Computed values

With harmonic transition-state theory on r2SCAN+rVV10//rev-vdW-DF2, we obtain for the formation of AlH* and N(CH₃)₂* from AlH(N(CH₃)₂)* on the NiAl(100) surface terminated by Al atoms (remark: the same calculation in rev-vdW-DF2 missed its lab check on barriers) a base-10 logarithm of the forward reaction rate constant in s⁻¹ at 200 °C of 4.8, a base-10 logarithm of the forward reaction rate constant in s⁻¹ at 300 °C of 6.3, a base-10 logarithm of the forward reaction rate constant in s⁻¹ at 400 °C of 7.4 and a log10 of the reverse reaction rate per site in s⁻¹ at unit coverages and 300 °C of 3.6.

With harmonic transition-state theory on rev-vdW-DF2, we obtain for Ir(CH₂CHCH₂)₂* + O* → Ir(CH₂CHCH₂)(CH₂CHCH)* + OH* on Ir(100) (remark: this method missed its lab check on barriers) a log10 of the forward rate coefficient in s⁻¹ per surface site at 200 °C, for unit coverages of the reactants of 5.9, a log10 of the forward rate coefficient in s⁻¹ per surface site at 300 °C, for unit coverages of the reactants of 7.0, a log10 of the forward rate coefficient in s⁻¹ per surface site at 400 °C, for unit coverages of the reactants of 7.9 and a log10 of the reverse reaction rate per site in s⁻¹ at unit coverages and 300 °C of 3.5.

With harmonic transition-state theory on optB88-vdW//rev-vdW-DF2, we obtain for the elementary step CH₃OH* + * → CH₃* + OH* on Rh(100) (remark: the same calculation in rev-vdW-DF2 missed its lab check on barriers) a base-10 logarithm of the forward reaction rate constant in s⁻¹ at 200 °C of -1.5, a base-10 logarithm of the forward reaction rate constant in s⁻¹ at 300 °C of 1.0, a base-10 logarithm of the forward reaction rate constant in s⁻¹ at 400 °C of 2.7, a log10 of the reverse reaction rate per site in s⁻¹ at unit coverages and 300 °C of -3.8 and a log10 of the reactive sticking coefficient at 300 °C of -9.0.

Calculations on MoP(PF₃)₂* → MoP(PF₃)* + PF₃* on the Mo/N-terminated β-Mo₂N(001) surface with harmonic transition-state theory on RPBE//rev-vdW-DF2 (remark: the barrier may be too low, as DFT didn't follow the whole path) yield a base-10 logarithm of the forward reaction rate constant in s⁻¹ at 200 °C of -0.7, a base-10 logarithm of the forward reaction rate constant in s⁻¹ at 300 °C of 1.7, a base-10 logarithm of the forward reaction rate constant in s⁻¹ at 400 °C of 3.4 and a log10 of the reverse reaction rate per site in s⁻¹ at unit coverages and 300 °C of 4.1.

Calculations on the reaction Mo(CH3NCH2)(N(CH3)2)* → Mo(N(CH3)2)* + CH3NCH2* on Si-terminated Mo3Si(110) precovered with 14.8 Si per nm² (1.35 nm² cell) with harmonic transition-state theory on rev-vdW-DF2 (remark: this method missed its lab check on clean surfaces' barriers; the surface itself rearranges; the layer has a lower arrangement that the search missed; the saddle has no imaginary mode on a rigid slab) yield a base-10 logarithm of the forward reaction rate constant in s⁻¹ at 200 °C of 7.7, a base-10 logarithm of the forward reaction rate constant in s⁻¹ at 300 °C of 8.7, a base-10 logarithm of the forward reaction rate constant in s⁻¹ at 400 °C of 9.3 and a log10 of the reverse reaction rate per site in s⁻¹ at unit coverages and 300 °C of 1.1.

With harmonic transition-state theory on RPBE//rev-vdW-DF2, we obtain for H transfer to the surface (W(CH₃)₆* → W(CH₂)(CH₃)₅* + H*) on the Si-terminated (112) slab of tetragonal WSi₂ with a preadsorbed I layer of 4.8 atoms nm⁻² (1.24 nm² cell) (remark: the surface itself rearranges; the layer rearranges into a higher form than its reference, and a lower one may exist; a lower path, on which other bonds change too, may exist; only an estimate, as no saddle converged; may be too fast, as any rise to the separated fragments isn't counted; the reactant is unbound in this method, so this means little) a base-10 logarithm of the forward reaction rate constant in s⁻¹ at 200 °C of -28.8, a base-10 logarithm of the forward reaction rate constant in s⁻¹ at 300 °C of -21.7 and a base-10 logarithm of the forward reaction rate constant in s⁻¹ at 400 °C of -16.7.

With harmonic transition-state theory on RPBE//rev-vdW-DF2, we obtain for the dissociation AlH(acac)* → AlH* + acac* on the Al/Ru-terminated RuAl(110) surface (acac: acetylacetonate) (remark: DFT didn't follow the whole path) a base-10 logarithm of the forward reaction rate constant in s⁻¹ at 200 °C of -14.2, a base-10 logarithm of the forward reaction rate constant in s⁻¹ at 300 °C of -9.7, a base-10 logarithm of the forward reaction rate constant in s⁻¹ at 400 °C of -6.6 and a log10 of the reverse reaction rate per site in s⁻¹ at unit coverages and 300 °C of 8.6.

With harmonic transition-state theory on RPBE//rev-vdW-DF2, we obtain for the decomposition of surface-bound CH₃OH to surface-bound CH₂OH and H on Mo(110) with 4.5 coadsorbed N(CH₃)₂ per nm² (1.12 nm² cell) (remark: the layer rearranges into a higher form than its reference, and a lower one may exist; the reactant is unbound in this method, so this means little) a base-10 logarithm of the forward reaction rate constant in s⁻¹ at 200 °C of 2.8, a base-10 logarithm of the forward reaction rate constant in s⁻¹ at 300 °C of 4.4 and a base-10 logarithm of the forward reaction rate constant in s⁻¹ at 400 °C of 5.5.

With harmonic transition-state theory on r2SCAN+rVV10//rev-vdW-DF2, we obtain for the reaction TiCpCl3* → Ti(cyclo[CCHCHCHCH])Cl3* + H* on Al-terminated γ-TiAl(110) precovered with 17.5 Al per nm² (1.37 nm² cell) (remark: the same calculation in rev-vdW-DF2 missed its lab check on clean surfaces' barriers; the energy of spin polarization is rev-vdW-DF2's; an adsorbed state may be short-lived; the barrier may be too low, as DFT didn't follow the whole path; the saddle is mainly another motion than the bond's breaking; the slab's lower magnetic state isn't used; may be too fast, as any rise to the separated fragments isn't counted) a base-10 logarithm of the forward reaction rate constant in s⁻¹ at 200 °C of -0.7, a base-10 logarithm of the forward reaction rate constant in s⁻¹ at 300 °C of 1.5 and a base-10 logarithm of the forward reaction rate constant in s⁻¹ at 400 °C of 3.1.

Calculations on CH₃N* → CH₂N* + H* on Si/Ti-terminated Ti₅Si₃(0001) with harmonic transition-state theory on RPBE//rev-vdW-DF2 (remark: the program warned about an electronic state) yield a base-10 logarithm of the forward reaction rate constant in s⁻¹ at 200 °C of 5.0, a base-10 logarithm of the forward reaction rate constant in s⁻¹ at 300 °C of 6.4, a base-10 logarithm of the forward reaction rate constant in s⁻¹ at 400 °C of 7.3 and a log10 of the reverse reaction rate per site in s⁻¹ at unit coverages and 300 °C of 0.6.

Calculations on N₂H₄(a) → NH₂NH(a) + H(a) on Ru(0001) precovered with 1.3 2,4-dimethylpentadienyl/nm² (1.59 nm² cell, dmpd: 2,4-dimethylpentadienyl) with harmonic transition-state theory on r2SCAN+rVV10//rev-vdW-DF2 (remark: the same calculation in rev-vdW-DF2 missed its lab check on clean surfaces' barriers) yield a base-10 logarithm of the forward reaction rate constant in s⁻¹ at 200 °C of 6.6, a base-10 logarithm of the forward reaction rate constant in s⁻¹ at 300 °C of 7.8, a base-10 logarithm of the forward reaction rate constant in s⁻¹ at 400 °C of 8.6 and a log10 of the reverse reaction rate per site in s⁻¹ at unit coverages and 300 °C of 0.0.

Calculations on the reaction Ti(CH3)Cp2* → TiCp2* + CH3* on N/Ti-terminated TiN(100) with harmonic transition-state theory on rev-vdW-DF2 (remark: this method missed its lab check on barriers; the barrier may be far too high, as the path may not begin at the reactant's lowest pose) yield a base-10 logarithm of the forward reaction rate constant in s⁻¹ at 200 °C of -2.8, a base-10 logarithm of the forward reaction rate constant in s⁻¹ at 300 °C of 0.0, a base-10 logarithm of the forward reaction rate constant in s⁻¹ at 400 °C of 1.9 and a log10 of the reverse reaction rate per site in s⁻¹ at unit coverages and 300 °C of 6.0.